formula & symmetry & theory & real relative permittivity (n² − k²) at 633 nm & imaginary dielectric function ε$_2$(633 nm) \\
\hline
tetragonal Cu$_3$Pt$_4$Rh & I4/mmm & r²SCAN & -18 & 26 \\